r2SCAN meta-GGA gives monoclinic Ca₄LaO(BO₃)₃ (space group Cm) a bulk over shear modulus of 2.48, a longitudinal sound speed of 6.70 km/s, a transverse sound speed of 3.43 km/s, a mean sound speed of 3.84 km/s, a Debye temperature of 487 K and a minimum lattice thermal conductivity of 1.4 W/(m K).
r2SCAN meta-GGA predicts that BaNb2O3(AsO4)2 (space group R-3m) has a quadrupole coupling size (Nb) of 7.17 MHz, a highest NQR line (Nb) of 1.19 MHz, a field gradient Vzz (As) of -8.84 ×10²¹ V/m², a field gradient's asymmetry (As) of 0.00, a quadrupole coupling size (As) of 66.5 MHz and a highest NQR line (As) of 33.2 MHz.
r2SCAN meta-GGA predicts that Cs2Pd(CO3)2 (space group C2/m) has an electrons per atom (filled shells, O 2p) of 4.8 and a band centre from the valence band top (filled shells, O 2p) of -3.98 eV.
r2SCAN+rVV10 gives C14H15ClO2 (space group P21) a field gradient Vzz (Cl) of 34.7 ×10²¹ V/m², a field gradient's asymmetry (Cl) of 0.10, a quadrupole coupling size (Cl) of 68.6 MHz and a highest NQR line (Cl) of 34.3 MHz.
r2SCAN shifted to the HSE06 gap predicts that monoclinic Tl₂TiW₃O₁₂ (space group C2) has a refractive index at long wavelengths of 2.22, an electronic permittivity of 4.95, a refractive index at 589 nm of 2.31, a birefringence at long wavelengths of 0.119, a birefringence at 589 nm of 0.142 and a Abbe number of 18.
r2SCAN+U gives trigonal RbAgNiF₆ (space group P312) a nearest neighbours (Ni–F) of 2.00 Å, a nearest neighbours (Ag–F) of 2.09 Å and a nearest neighbours (Rb–F) of 2.80 Å.
r2SCAN shifted to the HSE06 gap predicts that orthorhombic LaYO₃ (space group Imma) has a refractive index at long wavelengths of 2.00, an electronic permittivity of 4.01, a refractive index at 589 nm of 2.04, a birefringence at long wavelengths of 0.077, a birefringence at 589 nm of 0.081 and a Abbe number of 37.
r2SCAN+U gives monoclinic KNaFeO₃ (space group C2/c) a nearest neighbours (Fe–O) of 1.76 Å, a nearest neighbours (Na–O) of 2.28 Å and a nearest neighbours (K–O) of 2.67 Å.